Calculated properties

With r2SCAN, we obtain for a neutral W monovacancy (VW) in Gd2WO6 (space group P2_12_12_1) (W-rich) an E_f (unrelaxed) of 18.82 eV and a change in net magnetic moment of 2 Bohr magnetons.

Calculations on S on C's site in 3C-SiC (space group F-43m) with r2SCAN with HSE06 band edges (remark: further charges may be stable) yield an unpaired electron count at charge +2 of 0.00 and an unpaired electron count at charge +1 of 1.